{"compound": "monoclinic HNO3", "space_group": "P2_1/c, No. 14", "measured": "density 1.895 g/cm³ (single crystal, calculated from lattice constants, X-ray)", "method": "r²SCAN+rVV10", "E_hull [meV per atom]": 0.0, "cohesive energy [eV atom⁻¹]": 3.64, "ρ [g/cc]": 2.07}
{"compound": "trigonal AlCu6Y2", "space_group": "P-3m1, No. 164", "method": "r2SCAN meta-GGA", "absorption cross section per particle volume (C_abs/V) for a small sphere immersed in water, 400 to 700 nm [μm²/μm³]": 26, "absorption cross section per particle volume (C_abs/V) for a small sphere immersed in water, 700 to 1350 nm [μm²/μm³]": 3.1}